Computed values

Task: estimate the r2SCAN meta-GGA result for an O atom (bonded to 1 Ga and 2 Zn; 3.09 Å from the defect) at an O vacancy (charge 0; the missing O was bonded to 1 Ga and 2 Zn; nearest metals Zn at 1.4 Å, Ga at 1.5 Å, Zn at 2.2 Å, Ga at 3.2 Å and Ga at 3.5 Å) in amorphous gallium-zinc oxide (1:2 Ga:Zn) (remark: not checked against measurements; a learned potential made the glass; with the core hole its sign may differ).
Answer: initial-state O 1s binding-energy shift (relative to its element's mean in the defect-free film) -0.12 eV and initial-state O 1s binding-energy shift (relative to the same atom without the defect) -0.08 eV

Q: What does PBEsol (partly with r2SCAN force constants) + T-matrix and Boltzmann transport give for a Li interstitial defect (Li_i) in zinc blende GeSi [F-43m] (ordered model, charge +1, no free-carrier scattering) (remark: the same calculation in r2SCAN missed its lab check on dopants that give free carriers; the real, disordered material conducts heat much less well)?
A: The threshold defect concentration (lowering the lattice thermal conductivity at 300 K by 10%) is 5.3e+19 cm⁻³.

Task: estimate the PBE0-D3(BJ)//ωB97X-D3(BJ) result for gaseous Ru(CO)4(NH3) (name: amminetetracarbonylruthenium) (remark: not checked against measurements).
Answer: vertical ionization energy 7.81 eV, adiabatic ionization energy 6.84 eV, vertical electron affinity 0.56 eV, adiabatic electron affinity (the anion is in loosely held pieces) 1.22 eV and anion vertical detachment energy (the anion is in loosely held pieces) 2.65 eV

Task: estimate the ωB97M-V//r2SCAN+rVV10 result for the reaction [C4H9S]* + Ru(EtCp)2 → EtCp* + [C4H9S]Ru(EtCp) (Ru(EtCp)2 = bis(ethylcyclopentadienyl)ruthenium) at a full inhibitor layer of butanethiol (bound by BuSH + OH* → C4H9S* + H2O; 3.1 per nm²) on a-Ta2O5 with a surface OH coverage of 4.7 per nm² (1.27 nm² cell) (remark: not checked against measurements; from a constrained structure, not a true saddle; one patch of a glass that a learned potential made; the slab has a lower form).
Answer: transition-state energy (relative to the separated reactants) 2.19 eV and activation barrier (from the adsorbed state) 3.19 eV

Q: What does r2SCAN meta-GGA give for t-phase ZrO2 (space group P42/nmc) with 3.12 cation% Te (stress-free, one quasi-random Zr31TeO64 cell) (remark: the same calculation in r2SCAN+rVV10 missed its lab check)?
A: The energy relative to the polar Pca21 phase is 40.7 meV per formula unit.

Q: What does CCSD(T)//ωB97X-D3(BJ) (ωB97X-V for some structures) give for the oxidative addition reaction Ru(C6H6) + NH3 → RuH(C6H6)(NH2) in the gas phase (remark: the same calculation in ωB97M-V missed its lab check on transition metals' reaction enthalpies)?
A: The reaction enthalpy at 298 K is -183.1 kJ/mol.

Task: estimate the r2SCAN+rVV10 + transition-state theory with a kT/h prefactor result for a Si dangling bond (backed by two Si and one Ge, a model of the Pb1 centre) near the interface of SiO2 on Si0.75Ge0.25(001) strained to Si (1.0 Å into the Si0.75Ge0.25 from interface 1, total charge 0, reaction: Si• + HF → Si-F + H) (remark: one path at one site in one model; a route with other bond changes is lower; an end point may not be fully relaxed; more than one step, with one saddle converged; the path dips below its start; not checked against measurements).
Answer: log10 of the zero-point-corrected forward rate per second (at 125 °C) -6.2 and log10 of the zero-point-corrected forward rate per second (at 400 °C) 1.8

Task: estimate the LAK on r2SCAN geometries result for an In atom (bonded to 5 O; 3.87 Å from the defect) at interstitial H (charge -1; as a hydroxyl; nearest metals Ga at 2.5 Å, In at 2.6 Å, Ga at 2.7 Å, In at 2.7 Å and In at 3.5 Å) in amorphous indium-gallium oxide (1:2 In:Ga) (remark: such values missed their lab check, which had only other elements; a learned potential made the glass; metals trap two of the electrons, and in HSE06 such forms are almost never as stable as charge +1; includes a lasting rearrangement of the glass).
Answer: quadrupole coupling C_Q of ¹¹⁵In -158 MHz

Task: estimate the LC-ωPBE-D3(BJ)/SMD//B3LYP-D4 result for Ga-Sb bond oxidation in an aqueous medium with Br2 as the oxidizing agent (GaSb represented by a GaCl2(H2O)-SbH2 cluster) (3 further explicit waters, etchant at 1 mol/L, multistep oxidation) (remark: this method missed its lab check; includes the metal's uptake of water; the metal may hold too few waters).
Answer: Gibbs energy of the reactant complex relative to the separated reactants (25 °C) 25.4 kJ/mol, Gibbs energy of the first intermediate relative to the separated reactants (with the bond whole and no new group other than water on the metal after the oxidant has split, 25 °C) -171.4 kJ/mol, Gibbs energy of the second intermediate relative to the separated reactants (with the bond whole and no new group other than water on the metal after the oxidant has split, 25 °C) -206.9 kJ/mol, Gibbs energy of the third transition state relative to the separated reactants (Ga-Sb breaks, 25 °C) -191.2 kJ/mol and Gibbs energy of the product complex relative to the separated reactants (25 °C) -258.8 kJ/mol

Task: estimate the GGA-PBEsol result for the (6 -1 1) surface plane of NiAl [Pm-3m] (unreconstructed, vicinal to Al-ended (100), third lowest-energy edge termination in PBEsol at midway chemical potentials, whose least coordinated atom is Al with 4 neighbours, with 1 more Al atom per period than the crystal and its terraces would have) (remark: not checked against measurements).
Answer: work function 4.19 eV

Q: What does HSE06 hybrid DFT give for a substitutional Ge impurity at the Zr site (GeZr) in monoclinic ZrO2 (in its lowest form at each charge) (remark: the supercell may bias an open shell's anisotropy; not checked against measurements)?
A: The slope of the formation energy with tensile biaxial strain in the (001) plane (charge +1, Fermi level at the valence band top) is 188 meV/% and the slope of the formation energy with tensile strain under uniaxial stress along [100] (charge +1, Fermi level at the valence band top) is 71 meV/%.

Q: What does PBEsol ΔSCF on r2SCAN+rVV10 geometries give for a Si atom (bonded to 2 H and 2 I) of intact adsorbed SiH2I2 on bare Si(100) p(2×2) surface with tilted dimers (coverage 0.85 per nm²) (remark: its lab check passed, but had no case like this; at best metastable, as a reacted form is lower; less sure, as electrons probably drifted into a level that the hole pulls down)?
A: The core-level Si 2p3/2 binding energy (from the vacuum level of the adsorbate-free surface, calibrated to one measured line) is 106.73 eV and the core-level Si 2p3/2 binding-energy shift (relative to the substrate's own line) is 2.39 eV.

Q: What does scalar-relativistic CCSD(T) give for an isolated pair of neutral N and Rb atoms (lowest electronic state found, head-on collision, by centre-of-mass energy) (remark: not checked against measurements)?
A: The distance of closest approach (at 1000 eV) is 0.4081 Å and the distance of closest approach (at 3000 eV) is 0.2602 Å.

Q: What does transition-state theory on ωB97M-V//r2SCAN+rVV10 give for the reaction O-H* + MoO2Cl2 → O-MoOCl2(OH)* on amorphous TiO2 with 4.1 OH per nm² (1.46 nm² cell, gas at 10 Pa) (remark: r2SCAN+rVV10 missed its lab check on sticking probabilities; a lower path may exist; one patch of a glass that a learned potential made; with estimated vibrations)?
A: The log10 of the rate constant of the reaction from the adsorbed state in s⁻¹ (250 °C) is 0.1.

Q: What does HSE06 on r2SCAN+rVV10 geometries give for ZrO2:Y (12.5 cat%) in the monoclinic P21/c phase with compensating V_O on 3.12% of sites (clamped to the polar phase's (111) plane at +2% biaxial strain, in its own lowest orientation, one quasi-random Zr28Y4O62 cell) (remark: not checked against measurements)?
A: The calculated band gap (counting any defect levels) is 5.08 eV.

Q: What does r2SCAN on HSE06 geometries give for a Si vacancy defect (VSi) in 4H-SiC [P63mc] (4H polytype, charge -1, spin 3/2, on the hexagonal site of Si, about C3v symmetry, nucleus: C with 4 Si at 1.88 to 1.91 Å, 2.96 Å from the atom with the most spin, mean of 6 alike) (remark: in a test radical the isotropic part was over 25% off the all-electron value)?
A: The isotropic ¹³C hyperfine coupling a is 5.18 MHz and the axial ¹³C hyperfine coupling b (A∥ = a + 2b) is 1.44 MHz.